Calculated properties

When In substituting for Pb in PbCdS2 [R-3m] (1 in 7) is calculated with PBE (remark: doubtful: it includes the strain energy of another functional's geometry), the substitution energy is 0.45 eV.
We ran r2SCAN on B substituting for C (site 2 of 3) in Zr8C3N5 [Cm] (1 in 9) and found that its substitution energy is 1.00 eV.
We ran PBE on Br substituting for Te (next to 6 Ge) in AuGe₂SbTe₅ [P3m1] (1 of 20 replaced) and found that its substitution energy is -0.67 eV.
We ran PET-OMat-S (machine-learned potential) on Si substituting for B in calcite-type GaBO3 [R-3c] (1 in 8) and found that its substitution energy is 1.26 eV.
We ran MACE-MPA-0+D3(BJ) (machine-learned potential) on Rb substituting for K in K2ZrO3 [Pnma] (1 in 8) and found that its substitution energy is 0.15 eV.
When I substituting for S (site 3 of 5) in ordered CdS₀.₆₂₅Se₀.₃₇₅ [P3m1] (1 of 15 replaced) is calculated with SevenNet-0+D3(BJ) (machine-learned potential), the substitution energy is 0.04 eV.
We ran PET-OMat-S+D3(BJ) (machine-learned potential) on Br substituting for Cl (next to 2 K and 4 Rb) in Cl₃K₂Rb [I4/mmm] (1 of 15 replaced) and found that its substitution energy is 0.51 eV.
When Ta substituting for Zr (4-fold site) in GeO₈Zr₃ [I-42m] (1 of 6 replaced) is calculated with PBEsol (remark: doubtful: it includes the strain energy of another functional's geometry), the substitution energy is 3.27 eV.
When Ti substituting for W in WGeSi [I4mm] (1 in 9) is calculated with PET-OMat-S (machine-learned potential), the substitution energy is -0.93 eV.
We ran LDA on Ge substituting for P (site 3 of 3) in TaNb3AsP3 [Cm] (1 in 9) (remark: doubtful: it includes the strain energy of another functional's geometry) and found that its substitution energy is 1.90 eV.
We ran PBE on Bi substituting for Mg (site 2 of 3) in ordered Mg₀.₃₇₅Zn₀.₆₂₅O [Imm2] (1 of 6 replaced) and found that its substitution energy is 5.23 eV.
When vanadium substituting for Ta (next to 8 Ta) in Ta₂W [P4/mmm] (1 of 16 replaced) is calculated with r2SCAN, the substitution energy is 0.23 eV.